Al2O3/Al0.25Ga0.75N(0001) interface, O atom (bonded to 3 Al at 1.73 to 1.89 Å; 2.7 Å from the defect's centre; 5.2 Å into the amorphous Al2O3 from the interface at the Ga face (0001) of Al0.25Ga0.75N) at an O vacancy (charge +2; 3.2 Å into the amorphous Al2O3 from the interface at the N face (000-1) of Al0.25Ga0.75N) in a stack | PBEsol ΔSCF on HSE06 geometries (remark: atoms' shifts narrowly missed their lab check; one small model of the interface; the glass has partly ordered; includes a wider rearrangement of the stack; atoms move off their sites) | core-level O 1s binding-energy shift (relative to the same atom without the defect) 1.28 eV | initial-state part of the O 1s shift (relative to the same atom without the defect) 1.32 eV | final-state (screening) part of the O 1s shift (relative to the same atom without the defect) -0.04 eV
amorphous gallium-zinc oxide (5:1 Ga:Zn), O atom (bonded to 3 Ga; 3.03 Å from the defect) at an O vacancy (charge +2; the missing O was bonded to 4 Ga; nearest metals Ga at 1.9 Å, Ga at 2.1 Å, Ga at 2.2 Å, Ga at 2.4 Å and Ga at 3.6 Å) | DFT-r2SCAN (remark: such values missed their lab check; a learned potential made the glass) | quadrupole coupling C_Q of ¹⁷O 5.56 MHz | field-gradient asymmetry η 0.17